SrAg2O4 (strontium silver oxide) in I4_1/a, n-type conduction | r2SCAN + spin-orbit coupling (remark: The undoped crystal's own electrons and holes change the coefficient by 10 μV/K or more up to 10¹⁸ per cm³ at 900 K, and the second set's often at heavier doping and lower temperature too. Those values hang on the gap, and on giving electrons and holes the same relaxation time. r2SCAN usually makes a gap too narrow. HSE06 gives these bands a gap of 2.47 eV) | thermoelectric power (TEP) at 300 K with doping of 1e+18 per cubic centimetre -655 μV K⁻¹ | thermoelectric power (TEP) at 300 K with doping of 1e+19 per cubic centimetre -457 μV K⁻¹ | thermoelectric power (TEP) at 300 K with doping of 1e+20 per cubic centimetre -260 μV K⁻¹ | thermoelectric power (TEP) at 300 K with doping of 1e+21 per cubic centimetre -85 μV K⁻¹
beta-calcium tetraborate, n-type conduction | HSE06 + spin-orbit coupling | thermoelectric power (TEP) at 300 K with doping of 1e+18 per cubic centimetre -568 μV K⁻¹ | thermoelectric power (TEP) at 300 K with doping of 1e+19 per cubic centimetre -371 μV K⁻¹ | thermoelectric power (TEP) at 300 K with doping of 1e+20 per cubic centimetre -187 μV K⁻¹ | thermoelectric power (TEP) at 300 K with doping of 1e+21 per cubic centimetre -56 μV K⁻¹
Sn2Cd2AsP3 in C2, n-type conduction | r2SCAN + spin-orbit coupling (remark: The undoped crystal's own electrons and holes change the coefficient by 10 μV/K or more up to 10¹⁸ per cm³ at 900 K, and the second set's often at heavier doping and lower temperature too. Those values hang on the gap, and on giving electrons and holes the same relaxation time. r2SCAN usually makes a gap too narrow. HSE06 gives these bands a gap of 0.99 eV) | thermoelectric power (TEP) at 300 K with doping of 1e+18 per cubic centimetre -153 μV K⁻¹ | thermoelectric power (TEP) at 300 K with doping of 1e+19 per cubic centimetre -49 μV K⁻¹
RhSbS4 in C2/m, holes | HSE06 + spin-orbit coupling | thermoelectric power (TEP) at 300 K with doping of 1e+18 per cubic centimetre 578 μV K⁻¹ | thermoelectric power (TEP) at 300 K with doping of 1e+19 per cubic centimetre 380 μV K⁻¹ | thermoelectric power (TEP) at 300 K with doping of 1e+20 per cubic centimetre 186 μV K⁻¹ | thermoelectric power (TEP) at 300 K with doping of 1e+21 per cubic centimetre 55 μV K⁻¹
CuGaSnSe4 (copper gallium tin selenide) in I-4, hole carriers | HSE06 + spin-orbit coupling | thermoelectric power (TEP) at 300 K with doping of 1e+18 per cubic centimetre 513 μV K⁻¹ | thermoelectric power (TEP) at 300 K with doping of 1e+19 per cubic centimetre 318 μV K⁻¹ | thermoelectric power (TEP) at 300 K with doping of 1e+20 per cubic centimetre 152 μV K⁻¹ | thermoelectric power (TEP) at 300 K with doping of 1e+21 per cubic centimetre 58 μV K⁻¹
BiScO4 (bismuth scandium oxide) in Cmmm, n-type conduction | r2SCAN + spin-orbit coupling (remark: The undoped crystal's own electrons and holes change the coefficient by 10 μV/K or more up to 10¹⁸ per cm³ at 900 K, and the second set's often at heavier doping and lower temperature too. Those values hang on the gap, and on giving electrons and holes the same relaxation time. r2SCAN usually makes a gap too narrow. HSE06 gives these bands a gap of 1.80 eV) | thermoelectric power (TEP) at 300 K with doping of 1e+18 per cubic centimetre -328 μV K⁻¹ | thermoelectric power (TEP) at 300 K with doping of 1e+19 per cubic centimetre -148 μV K⁻¹ | thermoelectric power (TEP) at 300 K with doping of 1e+20 per cubic centimetre -42 μV K⁻¹
BiSbTe3 in P2_1/m, n-type conduction | HSE06 + spin-orbit coupling | thermoelectric power (TEP) at 300 K with doping of 1e+18 per cubic centimetre -476 μV K⁻¹ | thermoelectric power (TEP) at 300 K with doping of 1e+19 per cubic centimetre -282 μV K⁻¹ | thermoelectric power (TEP) at 300 K with doping of 1e+20 per cubic centimetre -99 μV K⁻¹ | thermoelectric power (TEP) at 300 K with doping of 1e+21 per cubic centimetre -18 μV K⁻¹
magnesium pyrovanadate in C2/c, n-type conduction | r2SCAN + spin-orbit coupling | thermoelectric power (TEP) at 300 K with doping of 1e+18 per cubic centimetre -728 μV K⁻¹ | thermoelectric power (TEP) at 300 K with doping of 1e+19 per cubic centimetre -530 μV K⁻¹ | thermoelectric power (TEP) at 300 K with doping of 1e+20 per cubic centimetre -331 μV K⁻¹ | thermoelectric power (TEP) at 300 K with doping of 1e+21 per cubic centimetre -136 μV K⁻¹
Al2Ag2SeS3 in C2, hole carriers | r2SCAN + spin-orbit coupling | thermoelectric power (TEP) at 300 K with doping of 1e+18 per cubic centimetre 706 μV K⁻¹ | thermoelectric power (TEP) at 300 K with doping of 1e+19 per cubic centimetre 508 μV K⁻¹ | thermoelectric power (TEP) at 300 K with doping of 1e+20 per cubic centimetre 316 μV K⁻¹ | thermoelectric power (TEP) at 300 K with doping of 1e+21 per cubic centimetre 146 μV K⁻¹
Y2Ti4O11 (yttrium titanium oxide) in C2/c, n-type conduction | HSE06 + spin-orbit coupling (remark: The electrons are so heavy that they may hop rather than move in bands, which the calculation assumes) | thermoelectric power (TEP) at 300 K with doping of 1e+18 per cubic centimetre -728 μV K⁻¹ | thermoelectric power (TEP) at 300 K with doping of 1e+19 per cubic centimetre -530 μV K⁻¹ | thermoelectric power (TEP) at 300 K with doping of 1e+20 per cubic centimetre -334 μV K⁻¹ | thermoelectric power (TEP) at 300 K with doping of 1e+21 per cubic centimetre -152 μV K⁻¹
YInS3 (yttrium indium sulfide) in P2_1/m, hole carriers | r2SCAN + spin-orbit coupling | thermoelectric power (TEP) at 300 K with doping of 1e+18 per cubic centimetre 591 μV K⁻¹ | thermoelectric power (TEP) at 300 K with doping of 1e+19 per cubic centimetre 394 μV K⁻¹ | thermoelectric power (TEP) at 300 K with doping of 1e+20 per cubic centimetre 208 μV K⁻¹ | thermoelectric power (TEP) at 300 K with doping of 1e+21 per cubic centimetre 59 μV K⁻¹
ZnCaSrSbP in Cmc2_1, hole carriers | r2SCAN + spin-orbit coupling (remark: The undoped crystal's own electrons and holes change the coefficient by 10 μV/K or more up to 10¹⁸ per cm³ at 600 K and up to 10¹⁹ at 900 K, and the second set's often at heavier doping and lower temperature too. Those values hang on the gap, and on giving electrons and holes the same relaxation time. r2SCAN usually makes a gap too narrow. HSE06 gives these bands a gap of 0.61 eV) | thermoelectric power (TEP) at 300 K with doping of 1e+18 per cubic centimetre 342 μV K⁻¹ | thermoelectric power (TEP) at 300 K with doping of 1e+19 per cubic centimetre 158 μV K⁻¹ | thermoelectric power (TEP) at 300 K with doping of 1e+20 per cubic centimetre 49 μV K⁻¹
Mg4Se3S in R3m, hole carriers | HSE06 + spin-orbit coupling | thermoelectric power (TEP) at 300 K with doping of 1e+18 per cubic centimetre 500 μV K⁻¹ | thermoelectric power (TEP) at 300 K with doping of 1e+19 per cubic centimetre 304 μV K⁻¹ | thermoelectric power (TEP) at 300 K with doping of 1e+20 per cubic centimetre 129 μV K⁻¹ | thermoelectric power (TEP) at 300 K with doping of 1e+21 per cubic centimetre 72 μV K⁻¹
rhombohedral BiAlO3 in R3c, electrons | r2SCAN + spin-orbit coupling | thermoelectric power (TEP) at 300 K with doping of 1e+18 per cubic centimetre -498 μV K⁻¹ | thermoelectric power (TEP) at 300 K with doping of 1e+19 per cubic centimetre -302 μV K⁻¹ | thermoelectric power (TEP) at 300 K with doping of 1e+20 per cubic centimetre -124 μV K⁻¹ | thermoelectric power (TEP) at 300 K with doping of 1e+21 per cubic centimetre -31 μV K⁻¹
GaAlSe3 (gallium aluminum selenide) in Cc, n-type conduction | r2SCAN + spin-orbit coupling | thermoelectric power (TEP) at 300 K with doping of 1e+18 per cubic centimetre -436 μV K⁻¹ | thermoelectric power (TEP) at 300 K with doping of 1e+19 per cubic centimetre -245 μV K⁻¹ | thermoelectric power (TEP) at 300 K with doping of 1e+20 per cubic centimetre -93 μV K⁻¹ | thermoelectric power (TEP) at 300 K with doping of 1e+21 per cubic centimetre -26 μV K⁻¹
ScYTeO6 in P-31c, hole carriers | HSE06 + spin-orbit coupling (remark: The holes are so heavy that they may hop rather than move in bands, which the calculation assumes) | thermoelectric power (TEP) at 300 K with doping of 1e+18 per cubic centimetre 804 μV K⁻¹ | thermoelectric power (TEP) at 300 K with doping of 1e+19 per cubic centimetre 606 μV K⁻¹ | thermoelectric power (TEP) at 300 K with doping of 1e+20 per cubic centimetre 408 μV K⁻¹ | thermoelectric power (TEP) at 300 K with doping of 1e+21 per cubic centimetre 218 μV K⁻¹
orthorhombic zinc silicon nitride in Pna2_1, hole carriers | HSE06 + spin-orbit coupling | thermoelectric power (TEP) at 300 K with doping of 1e+18 per cubic centimetre 674 μV K⁻¹ | thermoelectric power (TEP) at 300 K with doping of 1e+19 per cubic centimetre 476 μV K⁻¹ | thermoelectric power (TEP) at 300 K with doping of 1e+20 per cubic centimetre 283 μV K⁻¹ | thermoelectric power (TEP) at 300 K with doping of 1e+21 per cubic centimetre 120 μV K⁻¹
Rb6Si2O7 in P2_1/c, n-type conduction | r2SCAN + spin-orbit coupling | thermoelectric power (TEP) at 300 K with doping of 1e+18 per cubic centimetre -387 μV K⁻¹ | thermoelectric power (TEP) at 300 K with doping of 1e+19 per cubic centimetre -198 μV K⁻¹ | thermoelectric power (TEP) at 300 K with doping of 1e+20 per cubic centimetre -60 μV K⁻¹
Ti2Ni2AlSb (titanium nickel aluminum antimonide) in I-42d, n-type conduction | r2SCAN + spin-orbit coupling (remark: The undoped crystal's own electrons and holes change the coefficient by 10 μV/K or more up to 10¹⁸ per cm³ at 600 K and up to 10¹⁹ at 900 K, and the second set's often at heavier doping and lower temperature too. Those values hang on the gap, and on giving electrons and holes the same relaxation time. HSE06 gives these bands a gap of 0.79 eV) | thermoelectric power (TEP) at 300 K with doping of 1e+18 per cubic centimetre -593 μV K⁻¹ | thermoelectric power (TEP) at 300 K with doping of 1e+19 per cubic centimetre -396 μV K⁻¹ | thermoelectric power (TEP) at 300 K with doping of 1e+20 per cubic centimetre -210 μV K⁻¹ | thermoelectric power (TEP) at 300 K with doping of 1e+21 per cubic centimetre -63 μV K⁻¹
zircon-type holmium arsenate, n-type conduction | r2SCAN + spin-orbit coupling | thermoelectric power (TEP) at 300 K with doping of 1e+18 per cubic centimetre -392 μV K⁻¹ | thermoelectric power (TEP) at 300 K with doping of 1e+19 per cubic centimetre -202 μV K⁻¹ | thermoelectric power (TEP) at 300 K with doping of 1e+20 per cubic centimetre -64 μV K⁻¹
Sc3AlO6 (scandium aluminum oxide) in R-3, hole carriers | HSE06 + spin-orbit coupling | thermoelectric power (TEP) at 300 K with doping of 1e+18 per cubic centimetre 744 μV K⁻¹ | thermoelectric power (TEP) at 300 K with doping of 1e+19 per cubic centimetre 545 μV K⁻¹ | thermoelectric power (TEP) at 300 K with doping of 1e+20 per cubic centimetre 348 μV K⁻¹ | thermoelectric power (TEP) at 300 K with doping of 1e+21 per cubic centimetre 161 μV K⁻¹
Cu2SnSeS2 in Cmc21, electrons | HSE06 + spin-orbit coupling | thermoelectric power (TEP) at 300 K with doping of 1e+18 per cubic centimetre -222 μV K⁻¹ | thermoelectric power (TEP) at 300 K with doping of 1e+19 per cubic centimetre -77 μV K⁻¹ | thermoelectric power (TEP) at 300 K with doping of 1e+20 per cubic centimetre -37 μV K⁻¹
AgAsSeO6 in P312, n-type conduction | r2SCAN + spin-orbit coupling (remark: The undoped crystal's own electrons and holes change the coefficient by 10 μV/K or more up to 10¹⁹ per cm³ at 900 K, and the second set's often at heavier doping and lower temperature too. Those values hang on the gap, and on giving electrons and holes the same relaxation time. r2SCAN usually makes a gap too narrow. HSE06 gives these bands a gap of 1.97 eV) | thermoelectric power (TEP) at 300 K with doping of 1e+18 per cubic centimetre -373 μV K⁻¹ | thermoelectric power (TEP) at 300 K with doping of 1e+19 per cubic centimetre -185 μV K⁻¹ | thermoelectric power (TEP) at 300 K with doping of 1e+20 per cubic centimetre -55 μV K⁻¹
BaSrYNbO6 in P-1, holes | r2SCAN + spin-orbit coupling | thermoelectric power (TEP) at 300 K with doping of 1e+18 per cubic centimetre 792 μV K⁻¹ | thermoelectric power (TEP) at 300 K with doping of 1e+19 per cubic centimetre 594 μV K⁻¹ | thermoelectric power (TEP) at 300 K with doping of 1e+20 per cubic centimetre 396 μV K⁻¹ | thermoelectric power (TEP) at 300 K with doping of 1e+21 per cubic centimetre 202 μV K⁻¹